amorphous form of InGaZnO₄, Zn atom (neighbours O at 1.98, 2.03, 2.07, 2.13 and 2.25 Å; nearest metal Ga at 3.02 Å; 2.31 Å from the defect) at interstitial H (charge 0; as H on metal; nearest metals Zn at 1.8 Å, Zn at 2.3 Å, In at 3.2 Å, Ga at 3.2 Å and In at 3.3 Å) | LAK on r²SCAN geometries (remark: a learned potential made the glass; the structure isn't a minimum in HSE06; this form is never the stable one in HSE06) | N_s↑ − N_s↓ in the atom's PAW sphere -0.003 electrons | p-electron spin moment of the atom within its PAW sphere 0.000 electrons | d component of the site-projected spin magnetisation (PAW sphere) 0.012 electrons